DFT results

ordered Cu5Al0.5In0.5 (P-62m) was studied in SCAN+rVV10, where its ΔEf equals -0.07 eV per atom.

Within PET-OMat-S+D3(BJ) (machine-learned potential), C3Se8 (P-1) is found to have a ΔEf of 0.41 eV per atom.

Within vdW-DF2, MnFe2Si3 (Cmmm) (remark: doubtful: it includes the strain energy of another functional's geometry) is found to have a ΔEf of 0.02 eV per atom.

Within HSE, ScZn2SbO6 (R3) (remark: doubtful: it includes the strain energy of another functional's geometry) is found to have a ΔEf of -2.09 eV per atom.

ordered EuS0.5Te0.5 (P4/mmm) was studied in r²SCAN, where its ΔEf equals -2.12 eV per atom.

Within SevenNet-l3i5 (machine-learned potential), Co5Ge3 (Cmmm) is found to have a ΔEf of -0.17 eV per atom.

Within r²SCAN, tin sesquiselenide (C2/c) is found to have a ΔEf of -0.27 eV per atom.

Within r²SCAN, Sc5Sb4Se (I4/m) is found to have a ΔEf of -1.28 eV per atom.

Within DFT-LDA, Ba2MnAl2O6 (R-3m) (remark: doubtful: it includes the strain energy of another functional's geometry) is found to have a ΔEf of -2.55 eV per atom.

Within HSE, Na2SnMoN4 (I-4) is found to have a ΔEf of -0.19 eV per atom.

SrPb2 (P21/m) was studied in r²SCAN, where its ΔEf equals -0.52 eV per atom.

Within r²SCAN+SOC, Ba8Cu3Au3Zn2 (Fmm2) (Fmm2 order with 100% unlike pairs) (remark: doubtful: it includes the strain energy of another functional's geometry) is found to have a ΔEf of -0.33 eV per atom.